SnGe2O6 in C2, #5 by r2SCAN => ΔE_f -1.66 eV/atom